Calculated properties

r2SCAN on r2SCAN+rVV10 geometries predicts that a C atom (bonded to 3 H and N; C-N 1.43 Å; one of 7 alike) of intact adsorbed Sn(NMe2)4 on clean (-111)-oriented monoclinic ZrO2 surface (at a coverage of 0.75/nm²) has a Bader charge on C in the ground state of 0.40 e, a q_Bader(C) with the core hole (hole charge included) of -0.74 e, an increase in the adsorbate's Bader electron population with the core hole (an overestimate of the charge transfer) of 0.12 and a range of initial-state C 1s core-level shifts among like atoms (max − min) of 0.41 eV.